## Zr5Se4 (space group I4/m)
PET-MAD-S 1.6 (machine-learned potential) results
E_f: -1.29 eV per atom

## ordered TiTe1.5Se1.5 (space group Pm)
r2SCAN+D3(BJ) results
E_f: -0.77 eV per atom

## Ti8Ta (space group I4/mmm)
r2SCAN+D3(BJ) results
E_f: 0.09 eV per atom

## ordered GaP0.6As0.4 (space group Imm2)
DFT-HSE06 results
E_f: -0.49 eV per atom

## Sr2Mg6Zn3 (space group P-62m)
WC results
remark: doubtful: it includes the strain energy of another functional's geometry
E_f: -0.04 eV per atom

## Ba3Mg2Cd2Au4 (space group Imm2)
SevenNet-0 (machine-learned potential) results
E_f: -0.60 eV per atom

## Cd3ZnHg2O6 (space group C2/m)
DFT-r2SCAN results
E_f: -0.96 eV per atom

## ordered PbSe0.25S0.75 (space group Cmmm)
DFT-r2SCAN results
E_f: -0.67 eV per atom

## Sr2CaBN3 (space group P4/mmm)
DFT-r2SCAN results
E_f: -1.15 eV per atom

## HfPt4S4Se6 (space group Cm), sheet, 1 layer
rVV10 results
E_f: -0.45 eV per atom

## MgCu2SnSe4 (space group P-42m)
DFT-r2SCAN results
E_f: -0.61 eV per atom

## Ti5Cu3 (space group Im-3m)
DFT-HSE06 results
E_f: 0.15 eV per atom

## Co4FeNi3 (space group P-6m2)
SevenNet-l3i5 (machine-learned potential) results
E_f: -0.04 eV per atom

## Ta3Co4Ge2Si2 (space group Immm)
DFT-PBEsol results
E_f: -0.55 eV per atom

## IrGeP (space group Pmn2_1)
r2SCAN+SOC results
E_f: -0.53 eV per atom

## CsTl2NbTe3Se (space group Cm)
DFT-PBEsol results
E_f: -0.50 eV per atom

## UWB4 (space group Cmmm)
AM05 results
remark: doubtful: it includes the strain energy of another functional's geometry
E_f: -0.53 eV per atom

## Ru6TaMo5Ni4 (space group Fmm2)
N12 results
remark: doubtful: it includes the strain energy of another functional's geometry
E_f: 0.04 eV per atom

## CsVCl6 (space group F-43m)
SevenNet-l3i5 (machine-learned potential) results
E_f: -1.33 eV per atom

## Te2O3F2 (space group P-1)
SevenNet-0+D3(BJ) (machine-learned potential) results
E_f: -1.51 eV per atom

## Ga6AlInSe4S4 (space group Cm)
rev-vdW-DF2 results
E_f: -0.66 eV per atom

## Ag2Sn2SiGeSe8 (space group C2)
TM results
remark: doubtful: it includes the strain energy of another functional's geometry
E_f: -0.19 eV per atom

## YZr3C2S2 (space group P3m1)
PET-MAD-S 1.6 (machine-learned potential) results
E_f: -1.57 eV per atom

## CrGaSe3 (space group Cmc21), sheet, 1 layer
rVV10 results
E_f: -0.45 eV per atom

## ordered BeSe0.5Te0.5 (space group I-42d)
PBEsol+D3 results
remark: doubtful: it includes the strain energy of another functional's geometry
E_f: -0.54 eV per atom

## Mg2Cu3Ga (space group P6_3/mmc)
SevenNet-l3i5 (machine-learned potential) results
E_f: -0.22 eV per atom

## Pb4Cd2S3Se3 (space group C2/m)
DFT (LDA) results
remark: doubtful: it includes the strain energy of another functional's geometry
E_f: -0.51 eV per atom

## Ti3Pt3Ge2Si (space group Imm2)
DFT-PBEsol results
E_f: -0.93 eV per atom

## CoNi4 (space group I4/m)
TM results
remark: doubtful: it includes the strain energy of another functional's geometry
E_f: 0.00 eV per atom

## SrCuIn3 (space group I4mm)
DFT-r2SCAN results
E_f: -0.39 eV per atom

## Mg2Cd5HgTe8 (space group Cm)
DFT-HSE06 results
remark: doubtful: it includes the strain energy of another functional's geometry
E_f: -0.67 eV per atom

## TiWCo5RuAl4 (space group Pmmm)
PET-OMat-S (machine-learned potential) results
E_f: -0.43 eV per atom